According to HSE, Ca2TiSnO6 in Fm-3m has a max. Γ phonon freq. (computed cell) of 901.6 1/cm.
According to HSE, Sr3CaSe8 in P2 has a mass per unit volume of 4.523 g cm⁻³, an average nearest-neighbor distance ⟨dNN⟩ of 2.644 Å, a unit cell dimension a of 8.771 Å, a lattice constant b of 4.705 Å, a c lattice constant of 9.258 Å and a β (conventional cell) of 116.1 °.
According to HSE, cubic strontium chloride (-2.4% (111) biaxial strain) has a calculated electronic band gap of 6.54 eV. Measurements on unstrained SrCl2 (Fm-3m) find a band gap of 7.5 eV.
At the GGA-PBEsol level, CsLiHfF6 in P312 (remark: without LO-TO splitting) shows a maximum zone-center phonon frequency (no LO-TO splitting) of 577 1/cm.
At the TASK level, Na2InSbBr6 in R3 shows a hole effective mass (harmonic mean over directions) of 0.599 m₀.
At the HSE level, Au2Al2SeS3 in C2 shows a cell volume per atom of 21.7 Å^3/atom.
According to HSE, CaVBr5Cl in P1 has a calculated electronic band gap of 1.65 eV.
At the LDA level, Ir2CoAl3 in P4/mmm shows a magnetization M of 0.00 μB per atom.
According to HSE, Na2AuF in R-3m has a heat of formation of -1.40 eV/atom.
According to MS2, LaYHgZn in F-43m has a DOS within ~0.2 eV of EF of 1.252 states/eV per atom and a mean Fermi speed of 2.394 10⁵ m/s.
At the GGA-PBEsol level, LuMoO4Cl in P-1 (+2% biaxial strain in the (001) plane, other dimensions held) shows a strain energy of 7.636 meV atom⁻¹ and an average in-plane normal stress (+ tensile, − compressive) of 3.542 GPa.
According to vdW-DF3-opt2, Ca4LaY3Zn4 in Cm (remark: doubtful: it includes the strain energy of another functional's geometry) has an enthalpy of mixing ΔH_mix from the I4mm end members CaLaZn and CaYZn of 6.041 meV atom⁻¹.
At the vdW-DF3-opt2 level, HgZn2S3 in Imm2 shows a heat of formation of -0.67 eV/atom.
At the r²SCAN0 level, lanthanum nitride in P63/mmc shows a calculated electronic band gap of 2.14 eV.
At the r²SCAN level, Au8SeF6 in R-3 (remark: without LO-TO splitting) shows a maximum zone-center phonon frequency (no LO-TO splitting) of 290 1/cm.
According to mBEEF, RbKCaSnO4 in P2/m has an electron effective mass m* of 0.37 m₀.